Crystal  System  Functional  Remark  Activation energy Ea (reference: reactants adsorbed separately) [eV]
reaction TaCl₅* + H* → TaCl₄* + HCl* on Si-terminated TaSi₂(10-12) precovered with 13.8 H per nm²  surface cell area 1.53 nm²  rev-vdW-DF2  this method missed its lab check on clean surfaces' barriers; the surface itself rearranges; the layer rearranges into a higher form than its reference, and a lower one may exist; the barrier may be too low, as DFT didn't follow the whole path; DFT didn't follow the whole path  1.84
Hf(NH)Br₃* + H* -> Hf(NH)Br₂* + HBr* on Hf/N-terminated HfN (100)  -  optB88-vdW//rev-vdW-DF2  the same calculation in rev-vdW-DF2 missed its lab check; close to its periodic image, so may depend on the cell's size; freeing the products takes more than this barrier; the path's real top is probably higher; probably too high; only an estimate, as no saddle converged; a reactant or product has no intact minimum  3.03